Task: estimate the r²SCAN+rVV10 result for the band of the umbrella of SiH3 bonded to Si (one mode per cell) at the reacting site after the step Si2H6(g) → Si2H5* + H* (at the two atoms of one dimer (bare Si and bare Si)) on clean Si0.5Ge0.5(001)-2×1 (2.5 nm² cell) (remark: not checked against measurements; the product may have lower forms).
Answer: IR intensity per cell with the field normal to the surface 0.5 km/mol

Q: What does harmonic transition-state theory on rev-vdW-DF2 give for the elementary step RuCl4(ads) → RuCl3(ads) + Cl(ads) on CsCl-structured RuSi(110) terminated by both Ru and Si, at Ru precoverage of 16.5 nm⁻² (0.97 nm² cell) (remark: this method missed its lab check on clean surfaces' barriers; the program warned about an electronic state; an adsorbed state may be short-lived; it may split as it lands; may be too fast, as any rise to the separated fragments isn't counted)?
A: The log10 kf(200 °C) in s⁻¹ is 12.0, the log10 kf(300 °C) in s⁻¹ is 12.2 and the log10 kf(400 °C) in s⁻¹ is 12.3.

Q: What does HSE06 give for a Ti–Hf defect pair (Ti_Al–Hf_Al) in AlN (aluminum nitride) (in its lowest form at each charge) (remark: the spin is unsure; not checked against measurements)?
A: The (0/-1) charge transition level above the VBM at -1.5% hydrostatic volume change is 5.059 eV, the (0/-1) charge transition level above the VBM at +1.5% hydrostatic volume change is 4.971 eV, the (0/-1) charge transition level above the VBM at -2% biaxial strain in the (001) plane is 5.201 eV, the (0/-1) charge transition level above the VBM at +2% biaxial strain in the (001) plane is 4.789 eV, the (0/-1) charge transition level above the VBM at -1% strain under uniaxial stress along [100], most favorable defect orientation is 5.060 eV and the (0/-1) charge transition level above the VBM at +1% strain under uniaxial stress along [100], most favorable defect orientation is 4.979 eV.

Task: estimate the HSE06 on r²SCAN geometries result for a Ga atom (bonded to 4 O; 1.56 Å from the defect) at an O vacancy (charge +2; the missing O was bonded to 3 Ga; nearest metals Ga at 1.6 Å, Ga at 2.0 Å, Ga at 2.1 Å, In at 2.9 Å and Ga at 3.6 Å) in indium gallium oxide (amorphous, 1 In per 5 Ga) (remark: such values missed their lab check; a learned potential made the glass).
Answer: NQCC C_Q for Ga-71 -12.8 MHz